When an Al atom (bonded to 3 C, and to O of the surface) of intact adsorbed AlMe3 on amorphous Si2N2O with 1.7 NH2, 3.4 OH and 3.4 NH per nm² (coverage 0.85 per nm²) is calculated with HSE06 ΔSCF on r2SCAN+rVV10 geometries (remark: not checked against measurements; one small patch, and a learned potential made the glass; the surface is metastable, as it has a lower form), the binding-energy shift ΔEB of the Al 2p3/2 level relative to Al with 3 C neighbors in gaseous Me3Al is -2.19 eV.
We ran DFT-HSE06 on the Ca_Ga–V_Ga center in wurtzite GaN (spin-polarized, total moment 1 μB at charge state -1 and 2 μB at charge state -2, not the lowest-energy structure but a metastable one at charge state -2) (remark: one charge is never the lowest (negative U); the pair isn't bound at some charges; such energies were too low in their lab check) and found that its E_abs for electron photoemission to the conduction band from q = -2 (vertical) is 1.10 eV and its Eem^vert (h⁺ capture, initial q = -2) is 2.11 eV.
When the decomposition of chemisorbed or physisorbed Al(C₂H₅)F to surface-bound Al(C₂H₅) and F on Al/Ru-terminated RuAl(110) is calculated with rev-vdW-DF2, the Al-F bond length in the transition state (breaking bond) is 2.81 Å, the magnitude of the TS imaginary frequency with the slab atoms held fixed is 55 cm^-1, the net Bader charge of the adsorbate at the transition state is 0.24 e and the ZPE(TS) − ZPE(reactant state) is -0.01 eV.
When the band of the antisymmetric Si-O stretch of O bonded to two Si and Y (one mode per cell) at the reacting site before the step Y-O-H* + HfCl4 → Y-O-HfCl3* + HCl (earlier: YCp3 binds at O-H and loses Cp as CpH, then H2O replaces the grafted group's Cp with OH, releasing CpH (twice)) on hydroxylated (101) face of α-cristobalite SiO₂ with 4.9 OH nm⁻² present as single silanols (simulation cell of 1.6 nm²) is calculated with rev-vdW-DF2 (remark: such values missed their lab check in r2SCAN+rVV10; one OH had gained or lost an atom beforehand, which the equation doesn't show), the ω_harm is 1021 cm^-1.
When Al(CH₃)F* → Al(CH₃)* + F* on Al/Rh-terminated RhAl(110) with 6.9 Al(CH₃) per nm² already adsorbed (A = 1.01 nm²) is calculated with rev-vdW-DF2 (remark: this method missed its lab check on clean surfaces' barriers; the layer rearranges into a higher form than its reference, and a lower one may exist; an adsorbed state may be short-lived; the saddle has no imaginary mode on a rigid slab; the surface itself rearranges), the ETS − EIS, with the adsorbed reactant as initial state is 1.49 eV.
When an In atom (bonded to 6 O; 2.04 Å from the defect) at an O vacancy (charge +2; the missing O was bonded to 1 In, 2 Ga and 1 Zn; nearest metals In at 2.0 Å, Ga at 2.3 Å, Zn at 2.4 Å, Ga at 2.4 Å and In at 2.7 Å) in amorphous In-Ga-Zn-O (In:Ga:Zn = 1:3:2) is calculated with DFT-r2SCAN (remark: not checked against measurements; a learned potential made the glass; includes a lasting rearrangement of the glass; without the cell's charged background, about 0.2 eV higher per unit of positive charge; with the core hole its sign may differ), the In 1s binding energy shift without final-state effects, relative to the In average in the defect-free film is -0.04 eV and the initial-state ΔBE(In 1s) vs. the same atom without the defect is -0.01 eV.
When a Zn atom (neighbours O at 1.94, 1.95 and 2.04 Å; nearest metal Zn at 2.76 Å; 1.85 Å from the defect) with the most spin in its sphere at an O vacancy with one H 2.0 Å away (charge 0; as H on metal; the missing O was bonded to 4 Zn; the metals nearest to the vacant site are Zn at 1.9 Å, Zn at 1.9 Å, Zn at 2.3 Å, Zn at 2.4 Å and Zn at 3.4 Å) in amorphous In-Zn oxide (In:Zn = 1:5) is calculated with DFT-r2SCAN (remark: a learned potential made the glass; it may ionize in a larger cell; this form is never the stable one in HSE06), the s-orbital spin population in the atom's PAW sphere is 0.052 electrons, the p-projected spin density integrated over the atomic PAW sphere is 0.049 electrons and the l = 2 spin population in the atom's PAW augmentation sphere is 0.002 electrons.
We ran DFT-HSE06 on a Ge vacancy near the interface of GeO2 on Ge(001) (2.1 Å into the Ge from interface 1, at a site bonded to 4 Ge) (remark: one site in one model; the defect moves or rebonds away from this site; includes a wider rearrangement of the stack; not converged with the cell's size; this method missed its lab check) and found that its vertical charge transition level above the Ge VBM (charge -1 → -2) is 0.81 eV, its E(q = -2, geometry of q = -1) − E(q = -2, relaxed geometry) is 0.36 eV, its vertical charge transition level above the Ge VBM (charge -2 → -1) is 0.19 eV, its E(q = -1, geometry of q = -2) − E(q = -1, relaxed geometry) is 0.26 eV and its configuration-coordinate difference ΔQ between the -1 and -2 charge states is 4.4 amu^½ Å.
We ran DFT-PBEsol on perovskite-phase BaTiO₃ with 1 aluminum and 1 niobium co-substituted for titanium in every 8 formula units (clamped single-domain crystal at 0 K, lowest-energy atomic arrangement found, optimized at zero stress, space group Cm, referred to pseudocubic axes a ≤ b ≤ c) (remark: the same calculation in r2SCAN+rVV10 missed its lab check; seems to include a switch that may be irreversible; the cell is polar, so this may be a frozen ferroelectric's response) and found that its large-signal permittivity along b over ±1 MV/cm is 122, its ΔPb at 1 MV/cm (stiffer polarity) is 5.82 μC cm⁻², its energy storage density at 1 MV/cm along b, in the stiffer direction is 2.74 J/cm³, its induced polarisation along the b axis at 1 MV/cm (softer polarity) is 15.63 μC cm⁻² and its ESD at 1 MV/cm along b (softer bias polarity) is 6.85 J/cm³.
We ran r2SCAN+rVV10 on the reaction Hf-O + H2 → Hf-H + H-O of one molecule with one Hf-O bond in non-crystalline Hf₂Si₂O₅N₂ (at one 2.33 Å bond picked as typical, with the attacked Hf bonded to 5 O and 2 N, and the leaving O to 1 Si and 2 Hf at angles of 87° and 108° to the bond, in the product) (remark: a learned potential made the glass; other bonds change too; the attacked bond doesn't fully break) and found that its Hf···O separation of the attacked centre and the leaving atom is 2.67 Å, its Hf–H distance (attacked atom to the molecule's attacking atom) is 1.96 Å, its attacking hydrogen–transferred hydrogen separation is 3.07 Å and its interatomic distance between the departing O and the migrating H is 0.98 Å.
When an In atom (bonded to 6 O; 3.29 Å from the defect) at interstitial H (charge -1; as a hydroxyl; nearest metals Ga at 2.6 Å, In at 2.7 Å, In at 2.9 Å, In at 2.9 Å and Ga at 2.9 Å) in indium gallium oxide (amorphous, 1 In per 1 Ga) is calculated with HSE06 on r2SCAN geometries (remark: such values missed their lab check, which had only other elements; a learned potential made the glass; metals trap two of the electrons, and in HSE06 such forms are almost never as stable as charge +1), the nuclear quadrupole interaction constant C_Q(¹¹⁵In) is 260 MHz.
We ran r2SCAN ΔSCF on r2SCAN+rVV10 geometries on a C atom (in C2H5O; bonded to 3 H and C) of the adsorbed product of the step OH* + EtOH → OEt* + H2O on hydroxylated (001) surface of anatase TiO₂ with 4.7 terminal OH groups per nm² (θ = 0.78 nm⁻²) (remark: the real surface's full reconstruction is left out; the product may have lower forms) and found that its C 1s binding energy (referenced to the vacuum level of the adsorbate-free surface, calibrated to one measured line) is 290.07 eV.
We ran DFT-HSE06 on C on O's site next to C on O's site in HfO2 [Pca21] (charge -1, spin 1/2, on the O site with 4 Hf at a mean 2.18 Å and the O site with 4 Hf at a mean 2.18 Å, about C1 symmetry, nucleus: Hf with 6 O at 2.05 to 2.27 Å and 1 C at 2.33 Å, 3.56 Å from the atom with the most spin) (remark: hardly checked against measurements for such a metal; the electron may be partly the host's own; the orbital term is left out, and may be large; the isotropic part lacks core polarization) and found that its ¹⁷⁷Hf A-tensor eigenvalue of smallest magnitude is 70.8 MHz, its ¹⁷⁷Hf principal hyperfine coupling constant (middle by magnitude) is 73.5 MHz and its ¹⁷⁷Hf HFC principal value Aii (greatest in magnitude) is 84.6 MHz.
We ran TASK on r2SCAN+rVV10 geometries on V-doped 2H-MoTe₂ (P63/mmc) with 4.17% of Mo sites substituted (5.4×10²⁰ cm⁻³) (layered bulk, periodic dopants (q = 0), undoped r2SCAN+rVV10 cell, w/o SOC) (remark: the same calculation in HSE06 missed its lab check) and found that its band-filling shift of the absorption edge for as many holes in the rigid bands of the dopant-free host is 0.100 eV, its conductivity effective mass of the undoped host with the same number of holes in the rigid-band model is 1.13 m_0 and its unscreened plasmon energy of the undoped host at matched hole density in the rigid-band approximation (RBA) is 0.813 eV.
When C diffusion along the Σ19 (116)[1-10] symmetric tilt grain boundary in bcc Mo is calculated with DFT-PBEsol (remark: the same calculation in r2SCAN missed its lab check), the segregation energy relative to the most stable site in bulk Mo (negative = favourable) is -2.54 eV.
We ran PBEsol on HSE06 geometries on the P_Si–Hᵢ center in hafnon (HfSiO₄) (charge -1, spin 1/2, about C1 symmetry, nucleus: H with 1 P at 1.40 Å, part of the defect, 1.4 Å from the atom with the most spin) (remark: this charge is never the stable one) and found that its ¹H isotropic hyperfine coupling constant is 84.7 MHz, its electron–nuclear dipolar coupling A_dip of ¹H (A∥ = A_iso + 2A_dip) is 6.60 MHz and its spin density integrated over the atom's Voronoi cell is 0.081 electrons.